Computed values

Calculations on Ge9Si7 in Pm (+2.4% biaxial strain in the (100) plane, other dimensions held) with DFT (LDA) (remark: doubtful: the gap is so narrow that the bands may be crossed or inverted) yield a calculated minimum direct band gap of 0.068 eV.
Calculations on Sn3Ge3Si6N16 in P1 (-1.5% biaxial strain in the (010) plane) with DFT (r2SCAN) yield a calculated minimum direct band gap of 3.268 eV.
With DFT (r2SCAN), we obtain for ordered Ga0.875Al0.125P in P3m1, No. 156 (-1% (0001) biaxial strain) a calculated minimum direct band gap of 2.046 eV.
Calculations on ordered SnS0.25Se0.25Te0.5 in Pm, No. 6 (+0.8% (001) biaxial strain) with hybrid DFT (HSE06) yield a calculated minimum direct band gap of 1.276 eV.